compound; space group; theory; formation energy from the elements [eV/atom]
NiYSb; F-43m; r²SCAN+rVV10; -1.0